With HSE06, we obtain for Mg2ZnSeS2 [No. 36] (remark: with a line 98% as strong at 278 cm⁻¹) a HSE06 main Raman peak position in the region above 50 cm⁻¹ of 175 1/cm.